Computed values

Within r2SCAN-D4//PBE0-D3(BJ), the gas-phase reaction Al(tBu)Cl2 → AlCl2 + tBu (remark: not checked against measurements) is found to have a bond-breaking enthalpy at 298 K of 258.9 kJ/mol.

MeCHO adsorbed on hydroxylated monoclinic ZrO2(-111), with 4.5 bridging OH per nm² (coverage 0.75 per nm², intact) was studied in r2SCAN+rVV10 (remark: not checked against measurements; a bond of the surface opens), where its E$_{ads}$ (negative for stable adsorption) equals -1.35 eV.

Within RPBE + transition-state theory with a kT/h prefactor, Si dangling bond with two N and one O back bonds near the Si(001)/Si$_{4}$O$_{5}$N$_{2}$ interface (1.9 Å into the amorphous Si4O5N2 from interface 1, total charge 0, reaction: Si-H + H2O → Si-OH + H2) (remark: one path at one site in one model; not checked against measurements) is found to have a common logarithm of the forward rate coefficient in s⁻¹, with zero-point correction, at 125 °C of -9.8, a common logarithm of the forward rate coefficient in s⁻¹, with zero-point correction, at 400 °C of -0.3, a log10 of the ZPE-corrected reverse rate constant in s⁻¹ at 125 °C of -18.0 and a log10 of the ZPE-corrected reverse rate constant in s⁻¹ at 400 °C of -5.2.

a single Cu adatom at a B step (with a triangular microfacet), with Ge in every second site of its edge, of Cu(111) was studied in DFT-PBEsol (remark: the same calculation in r2SCAN+rVV10 missed its lab check on barriers; the added element's arrangement is assumed), where its activation energy for adatom hopping on the upper terrace equals 0.100 eV, its energy barrier for hops parallel to the step, at its lower edge equals 0.411 eV, its step-down diffusion barrier via the hopping mechanism, relative to the upper-edge site equals 0.431 eV, its step-edge (Ehrlich–Schwoebel) barrier for interlayer hopping, descent saddle minus terrace saddle equals 0.544 eV, its E$_{ex}$ for descent of the step (from the upper edge) equals 0.057 eV and its Ehrlich-Schwoebel (ES) barrier, exchange mechanism, as descent saddle minus terrace saddle equals 0.170 eV.

Within r2SCAN+rVV10//rev-vdW-DF2, CoH(PF$_{3}$)$_{4}$(ad) → Co(PF$_{3}$)$_{4}$(ad) + H(ad) on Al/Co-terminated CoAl(110) precovered with PF$_{3}$ at 1.9 × 10¹⁴ cm⁻² (1.6 nm² cell) (remark: the same calculation in rev-vdW-DF2 missed its lab check on clean surfaces' barriers; the program warned about an electronic state; the slab's lower magnetic state isn't used) is found to have an activation energy (E$_{a}$) relative to the adsorbed reactant state of 0.57 eV, a TS energy vs. gas-phase reactant of -0.27 eV and a transition-state energy relative to that on the clean surface, both referenced to the gas phase of -0.03 eV.

Within ωB97M-V//ωB97X-D3(BJ), the gas-phase dissociation SnMe3(OH)⁻ → SnMe2(OH)⁻ + CH3 (remark: not checked against measurements; the ion is at best metastable) is found to have a D(0 K) of 0.66 eV.

An O atom (bonded to 1 Ga and 3 Zn; 3.31 Å from the defect) at an O vacancy (charge +2; the missing O was bonded to 1 In and 3 Zn; nearest metals Zn at 2.4 Å, Zn at 2.4 Å, Zn at 2.4 Å, In at 2.6 Å and Zn at 3.1 Å) in amorphous In-Ga-Zn oxide (In:Ga:Zn = 1:1:4) was studied in HSE06 on r2SCAN geometries (remark: such values missed their lab check; a learned potential made the glass; includes a lasting rearrangement of the glass; the sign means little, as η is near 1), where its nuclear quadrupole coupling constant C_Q of ¹⁷O equals -1.47 MHz.

α-PbO$_{2}$-phase TiO$_{2}$ with 1 Pb on the Ti sublattice and 2 F on the O sublattice per 8-f.u. supercell (lowest arrangement found, stress-free, space group P1) was studied in r2SCAN+rVV10 (remark: not checked against measurements; the α-PbO2-type cell is partly reconstructed; functionals give different forms of the α-PbO2-type cell; the α-PbO2-type cell's phonons weren't tested), where its smallest of the lattice parameters a, b and c equals 4.714 Å, its median cell edge length equals 4.987 Å, its maximum cell edge length, max(a, b, c) equals 5.716 Å, its V$_{f}$.u. equals 33.58 Å³ and its maximum deviation of the atoms from their ideal crystallographic positions equals 0.48 Å.

An In atom (bonded to 5 O at 2.11 to 2.24 Å) (the lower in coupling of 2 such) in amorphous In-Ga-Zn-O (In:Ga:Zn = 2:1:1) (defect-free, quenched sample 2) was studied in r2SCAN with semicore states (remark: such values missed their lab check, which had only other elements; a learned potential made the glass), where its quadrupole coupling constant C_Q of ¹¹⁵In equals -188 MHz.

C/CoSi$_{2}$(110) adlayer system with atomic C on the mixed Co/Si termination (1.21 nm² cell) was studied in r2SCAN+rVV10//rev-vdW-DF2 (remark: not checked against measurements; the surface itself rearranges; at best metastable in rev-vdW-DF2), where its mean energy of formation per adsorbate from CH$_{4}$(g) and H$_{2}$(g) at 9.1 per nm² equals 2.66 eV.

The reaction HfCl4 → HfCl3* + Cl* at a full inhibitor layer of aniline (bound by aniline → C6H6N* + H*; 2.7 per nm²), less one molecule per cell, on clean NiSi(010) facet (space group No. 62 in the Pnma setting, shortest lattice vector b) (1.13 nm² cell, gas at 10 Pa) was studied in transition-state theory on rev-vdW-DF2//r2SCAN+rVV10 (remark: not checked against measurements; other bonds change too; the product can fall back, so it assumes a further step that takes 1 s; the slab has a lower form; with estimated vibrations), where its lg(r$_{net}$ / s⁻¹) per site, competing pathways excluded, T = 150 °C equals -3.6, its lg(r$_{net}$ / s⁻¹) per site, competing pathways excluded, T = 250 °C equals -5.3 and its lg(r$_{net}$ / s⁻¹) per site, competing pathways excluded, T = 350 °C equals -6.6.

a single Ir adatom on Ir(111) with a 3:1 Ir:Ta mixed surface layer was studied in transition-state theory on PBEsol with r2SCAN+rVV10's prefactor (remark: not checked against measurements; the added element's arrangement is assumed), where its surface-diffusion hop rate per path, lowest-barrier direction, 25 °C equals 64 s⁻¹, its surface-diffusion hop rate per path, lowest-barrier direction, 100 °C equals 8800 s⁻¹, its surface-diffusion hop rate per path, lowest-barrier direction, 250 °C equals 2.4e+06 s⁻¹ and its surface-diffusion hop rate per path, lowest-barrier direction, 400 °C equals 5.3e+07 s⁻¹.

A C atom (bonded to 2 H, C and Zn; one of 2 alike) of intact adsorbed ZnEt2 on β-Si3N4(0001) with 6.0 NH2 and 6.0 NH per nm² (coverage 0.67 per nm²) was studied in r2SCAN on r2SCAN+rVV10 geometries, where its ground-state QTAIM charge of C equals -0.30 e, its Bader charge of C with the core hole (hole charge included) equals -1.12 e, its core-hole-induced increase in the adsorbate's Bader electron count (overestimates CT) equals 0.10 and its CLS_max − CLS_min for C 1s over like atoms (initial state) equals 0.09 eV.

A Zn atom (bonded to 4 O; 2.51 Å from the defect) at an O vacancy holding two H (charge 0; as two H on metals; the missing O was bonded to 3 In; nearest metals In at 2.0 Å, In at 2.3 Å, In at 2.8 Å, Zn at 3.5 Å and Zn at 3.6 Å) in amorphous indium zinc oxide with an atomic In:Zn ratio of 1:5 was studied in HSE06 on r2SCAN geometries (remark: such values missed their lab check; a learned potential made the glass), where its ⁶⁷Zn NMR quadrupolar coupling parameter C_Q equals 15.9 MHz.

Te on Si's site next to interstitial O in diamond cubic Si [Fd-3m] (charge 0) was studied in DFT-r2SCAN (remark: such values missed their lab check; one k-point can split like atoms by about 0.3 eV; the frozen core may make Si's shifts 10 to 20% too large), where its initial-state ΔBE(Si 2p) vs. defect-free crystal (single atom at r = 1.5 Å from defect center) equals 1.11 eV, its mean initial-state Si 2p binding energy shift of 3 atoms at 3.0 Å from the defect centre, relative to the pristine crystal equals 0.44 eV, its initial-state ΔBE(Si 2p) vs. defect-free crystal (single atom at r = 3.3 Å from defect center) equals 0.09 eV, its initial-state ΔBE(Si 2p) vs. defect-free crystal (single atom at r = 3.4 Å from defect center) equals 0.09 eV, its initial-state ΔBE(Si 2p) vs. defect-free crystal (single atom at r = 3.6 Å from defect center) equals 0.14 eV and its Si 2p BE(defective) − BE(pristine), initial state only, 2-atom mean for the lower-valued of 2 kinds of site at 3.8 Å from the defect centre equals -0.11 eV.

W on Ga's site in β-Ga2O3 [C2/m] (on the Ga site with 6 O neighbours at a mean 2.00 Å, net spin 0 μB at charge +3 and 1 μB at charge +2) was studied in HISS + one-dimensional multiphonon theory with HSE06 coupling (remark: from an extrapolated curve; other routes probably dominate; depends on where the coupling is taken; such values missed their lab check badly, and real capture can be far faster), where its direct MPE electron capture cross section at 300 K (initial charge +3) equals 2.5e-20 cm².

O on B's site beside an adatom of H in free-standing monolayer h-BN was studied in rev-vdW-DF2 (remark: the same atoms are lower as another defect; the conduction band edge is a weakly bound state; such values missed their lab check), where its (+1/0) donor level below the conduction band equals 4.91 eV and its (0/−1) acceptor level below the conduction band equals 1.08 eV.

the gas-phase dissociative electron attachment e⁻ + ZrPhCl3 → ZrPhCl2⁻ + Cl was studied in r2SCAN-D4//ωB97X-D3(BJ) (remark: not checked against measurements; a ground state's spin is unsure), where its reaction threshold energy from thermochemistry at 0 K equals 3.74 eV.

Within PBEsol ΔSCF on HSE06 geometries, an O atom (bonded to 2 Si at 1.62 to 1.65 Å with an angle of 149°; 1.6 Å from the defect's centre; 0.3 Å into the Si from the interface) at a regular Si-Si bond with added 2 F (charge 0; 0.6 Å into the Si from the interface) in a stack of structural model 3 of SiO$_{2}$ on (001)-oriented Si (remark: atoms' shifts narrowly missed their lab check; one small model of the interface; atoms move off their sites) is found to have an O 1s binding energy shift with respect to the same atom without the defect of 0.48 eV, a ΔE$_{B}$^initial(O 1s) vs. the same atom without the defect of 0.20 eV and a contribution of final-state screening to the oxygen 1s XPS shift compared with the same atom without the defect of 0.28 eV.

amorphous Si$_{3}$N$_{4}$ with one added Rh atom (charge -1, Fermi level at mid-gap, mean over cells' lowest sites) was studied in HSE06 on r2SCAN geometries (remark: not checked against measurements; a learned potential made the glass; the guest binds to a flaw of the glass in some cells), where its insertion energy relative to an isolated Rh atom equals -3.23 eV.

the gas-phase oxidative-addition reaction [Rh(acac)(CO)] + SiH$_{2}$Cl$_{2}$ → [Rh(SiH$_{2}$Cl)(acac)Cl(CO)] (acac: acetylacetonate) was studied in ωB97M-V//ωB97X-D3(BJ) (remark: this method missed its lab check on transition metals' reaction enthalpies), where its heat of reaction ΔH at 298 K equals -115.9 kJ/mol, its ΔG$_{rxn}$ (100 °C, 1 bar) equals -49.2 kJ/mol, its ΔG$_{rxn}$ (200 °C, 1 bar) equals -30.6 kJ/mol, its ΔG$_{rxn}$ (300 °C, 1 bar) equals -12.1 kJ/mol and its ΔG$_{rxn}$ (400 °C, 1 bar) equals 6.4 kJ/mol.

Within PBE0-D3(BJ)//ωB97X-D3(BJ), the gas-phase ligand-exchange reaction TiBr$_{4}$ + Al(CH$_{3}$)$_{2}$Cl → TiBr$_{3}$Cl + Al(CH$_{3}$)$_{2}$Br (remark: not checked against measurements) is found to have a heat of reaction ΔH at 298 K of 1.0 kJ/mol.

polar orthorhombic (Pca21) ZrO$_{2}$ with Ba on 9.38% of the cation sites and compensating vacancies on 4.69% of the O sites (stress-free, one quasi-random Zr29Ba3O61 cell, uniform polarization reversal with oxygen crossing the cation planes, through Pbcm) was studied in HSE06 on r2SCAN+rVV10 geometries (remark: not checked against measurements; the polar phase is strongly distorted; includes an atom's hop to another site), where its polarization switching barrier equals 111.7 meV per formula unit.

Within DFT-HSE06, missing oxygen atom in the amorphous In$_{2}$O$_{3}$ network (mean over 13 sites with 4 In around the O site) (remark: a learned potential made the glass; not checked against measurements) is found to have a lowest vacancy hopping barrier for a single hop in the +2 charge state of 0.54 eV.

The reaction [C2H3O2]* + Ru(tmm)(CO)3 → [C2H3O2]Ru(tmm)(CO)2* + CO (Ru(tmm)(CO)3 = tricarbonyl(trimethylenemethane)ruthenium) at a full inhibitor layer of acetic acid (bound by AcOH + OH* → C2H3O2* + H2O; 3.4 per nm²), less one molecule per cell, on amorphous WO3 with 4.1 OH per nm² (a model of tungsten's native oxide) (1.46 nm² cell) was studied in r2SCAN+rVV10 (remark: not checked against measurements; an unconfirmed saddle; one patch of a glass that a learned potential made), where its energy of the transition state with respect to the separated reactants equals 1.26 eV and its activation barrier from the adsorbed state equals 2.04 eV.

Within LAK, an O vacancy in a stack of amorphous HfO2 between Ru(0001) electrodes (5.2 Å from the electrode's outer plane at interface 2, in the amorphous HfO2, at a site bonded to 3 Hf, 10.5×10¹³ per cm²) (remark: one site in one model) is found to have a defect charge state with E$_{F}$ aligned to the electrode Fermi level of 2 e and a defect-to-electrode electron transfer (Bader charge analysis) of 0.84.

Within RPBE on rescaled rev-vdW-DF2 geometries, substitutional In at the Si site 4.2 Å below the Si-terminated (011) surface of MnP-type RhSi (axes b < a < c) (remark: the same calculation in rev-vdW-DF2 missed its lab check on pure metals) is found to have a formation energy of substitutional In at the Si site relative to InH$_{3}$(g) − 3/2 H$_{2}$(g) and Si(s) of 0.43 eV.

acid attack by aqueous H$_{3}$O⁺ on the silicon nitride model cluster Si(NH$_{2}$)F$_{2}$-NH$_{2}$ with hydrolysis of its Si–N bond (3 further explicit waters, etchant at 1 mol/L, associative path) was studied in ωB97M-V/SMD//B3LYP-D4 (remark: this method missed its lab check; the change with temperature is unreliable; another path, with a much lower barrier, may be taken instead; ωB97M-V's Si-N barriers are far below those from measured etch rates), where its ΔG‡(80 °C, largest rise from reactants or any earlier minimum) equals 58.1 kJ/mol, its log10 of the reaction rate per bond in 1/s from the Eyring equation at 80 °C with 1 M etchant equals 4.3, its ΔG‡(160 °C, largest rise from reactants or any earlier minimum) equals 57.6 kJ/mol and its log10 of the reaction rate per bond in 1/s from the Eyring equation at 160 °C with 1 M etchant equals 6.0.

Ag_Sn defect in a free-standing 1T-SnS$_{2}$ monolayer was studied in r2SCAN+rVV10 (remark: not checked against measurements), where its formation energy when neutral (from fcc Ag and α-Sn) equals 2.96 eV.

An H atom (of a hydroxyl; nearest O at 0.989 and 1.73 Å; its O has Ga at 1.92 Å (which has 4 O), Zn at 2.17 Å (4 O), In at 2.19 Å (6 O)) at interstitial H (charge +1; as a hydroxyl; nearest metals Ga at 2.4 Å, Zn at 2.6 Å, Ga at 2.6 Å, In at 2.7 Å and In at 2.7 Å) in amorphous InGaZnO$_{4}$ generated with a cooling rate of 270 K/ps was studied in LAK on r2SCAN geometries (remark: such values missed their lab check, which had only other elements; a learned potential made the glass), where its quadrupolar coupling C_Q(²H) equals 0.217 MHz and its asymmetry parameter η of the electric field gradient tensor equals 0.01.

Within ωB97X-D3(BJ), the gas-phase reaction Si(CH3)2(N(CH3)2)2 + Si(OCH3)(OSiH3)3 → Si(CH3)2(OCH3)(N(CH3)2) + Si(OSiH3)3(N(CH3)2) (second reactant: a molecular model of a methoxy group; surface modeled: silica) is found to have a R_Si–N (reacting bond in reactant 1) of 1.73 Å, a BO_Mayer(Si–N) of the reacting bond in reactant 1 of 1.09, a q$_{Hirshfeld}$(Si) in the first reactant of 0.43 e, an internuclear distance of the reacting Si–O bond in the second reactant of 1.62 Å, a Si–O Mayer bond order in the second reactant (reacting bond) of 1.24 and a partial atomic charge (Hirshfeld) on the reacting silicon of the second reactant of 0.6 e.

Within PBEsol ΔSCF on r2SCAN+rVV10 geometries, a C atom (bonded to 3 H and O) of intact adsorbed MeOH on bare GaAs (110) substrate (coverage 0.74 per nm²) (remark: its lab check passed, but had no case like this; less sure, as electrons probably drifted into a level that the hole pulls down) is found to have a C 1s core ionization energy (relative to the vacuum level of the surface with no adsorbate, calibrated using one experimental peak) of 291.81 eV.